N-for-Si substitution at the C49-TiSi2(131)//Si(111) interface (sheet concentration of 1.3×10¹⁴ atoms/cm²) was studied in DFT (r2SCAN) (remark: another sort of site lies lower; a nearly equal site gives another shift; an idealized interface; this method failed its lab check), where its electron SBH equals 0.72 eV and its Φ_Bp equals 0.06 eV. Within r²SCAN+rVV10, Pm-3m ZrIr3(110) on P41212 SiO2(100) is found to have a minimum interfacial distance of 1.92 angstrom. Re3B on 6H-SiC(0001) was studied in r²SCAN with HSE06 band edges (remark: this method failed its lab check), where its Schottky barrier to the conduction band equals 0.81 eV and its Schottky barrier to the valence band equals 2.10 eV. a NbAs(001) (I4_1md)/InGaAs2(100) (P-4m2) [zincblende (110)] stack was studied in r²SCAN+rVV10 with HSE06 band edges (remark: this method failed a lab check: a barrier's change between two metals on one substrate), where its Schottky barrier to the conduction band equals 0.20 eV and its Schottky barrier to the valence band equals 0.36 eV. Within r²SCAN with HSE06 band edges, VFe on 6H-SiC(0001) (remark: this method failed its lab check) is found to have a Schottky barrier to the conduction band of 1.27 eV and a Schottky barrier to the valence band of 1.64 eV. Within HSE06 with spin–orbit coupling, the junction between InAs and InAlAs (56.25% In), pseudomorphic on InAs(001) is found to have an E_c(In0.5625Al0.4375As) - E_c(InAs) of 0.546 eV, an E_v(InAs) - E_v(In0.5625Al0.4375As) of 0.090 eV, a theoretical band gap of InAs of 0.300 eV and a theoretical band gap of In0.5625Al0.4375As of 0.936 eV. Within r²SCAN+rVV10, ZrRu(110) (Pm-3m) grown on Si2N2O(010) (Cmc2_1) is found to have a minimum interfacial distance of 2.22 angstrom and a dipole potential step across the interface of -0.15 eV. BaZnF4(010) (Cmc2_1) on a Lu2Sn2O7(110) (Fd-3m) substrate was studied in r²SCAN+rVV10 with HSE06 band edges, where its E_v(BaZnF4) - E_v(Lu2Sn2O7) equals -1.77 eV and its E_c(BaZnF4) - E_c(Lu2Sn2O7) equals 0.95 eV.